We ran r²SCAN+rVV10 on a t-HfO2 (101) slab in vacuum (P42/nmc, 6 cation layers) (indexed on a 3.6 × 3.6 × 5.2 Å cell, bare, doped with 1 La for Hf and 1 F for O per 45 Å² cell, dopants in the outermost cation layer) (remark: not checked against measurements; the doped film is only metastable) and found that its shortest lanthanum–fluorine distance is 3.58 Å and its mean Δ(bond vector) far from dopants is 0.01 Å.